Calculated properties

formula; case; method; remark; result
gaseous SnH3(tBu); name: (tert-butyl)trihydridotin; binary-encounter-Bethe (BEB) theory on Hartree-Fock orbitals with an ωB97M-V threshold; this method missed its lab check; maximum total electron-impact ionization cross section 15.7 Å²
gaseous PhNMe2; name: N,N-dimethylaniline; binary-encounter-Bethe (BEB) theory on G0W0 levels//ωB97X-D3(BJ); this method missed its lab check; maximum total electron-impact ionization cross section 22.9 Å²
gaseous CuF; name: copper monofluoride; binary-encounter-Bethe (BEB) theory on G0W0 levels//ωB97X-D3(BJ); not checked against measurements; "maximum total electron-impact ionization cross section 5.49 Å²; electron impact energy at maximum σ_ion 129 eV"
gaseous RhMe(CO)4; name: tetracarbonyl(methyl)rhodium; binary-encounter-Bethe (BEB) theory on G0W0 levels//ωB97X-D3(BJ); not checked against measurements; "maximum total electron-impact ionization cross section 21.2 Å²; electron impact energy at maximum σ_ion 86 eV"